{"compound": "Zr2PdAuGa2", "space_group": "P3m1, trigonal", "system": "25% unlike-species pairs, P3m1 ordering", "method": "r²SCAN", "remark": "doubtful: it includes the strain energy of another functional's geometry", "energy relative to the P-3m1 order with 25% unlike pairs [meV/atom]": -1.816}
{"compound": "RbAg2TlSe2", "space_group": "P-3m1, trigonal", "system": "62% unlike-species pairs, P-3m1 ordering", "method": "r²SCAN", "energy relative to the P-3m1 order with 25% unlike pairs [meV/atom]": 9.490}
{"compound": "NbSeS", "space_group": "P3m1", "method": "LDA", "remark": "doubtful: it includes the strain energy of another functional's geometry", "energy relative to the P-3m1 order with 25% unlike pairs [meV/atom]": -2.963}